α-cristobalite SiO2(101) with 4.9 single silanols per nm², reaction O-BCl2* + N2H4 → O-BCl(NHNH2)* + HCl (co-reactant's ligand exchange; following O-H* + BCl3 → O-BCl2* + HCl; the grafted B is bonded to one O of the surface), 1.63 nm² cell / r2SCAN+rVV10 (remark: this method missed its lab check on barriers; the saddle covers only part of the step) / Ea (from the adsorbed state) 0.89 eV / saddle-point energy relative to the reactant asymptote -0.88 eV / overall energy barrier including desorption (largest rise from any state to a subsequent one) 1.43 eV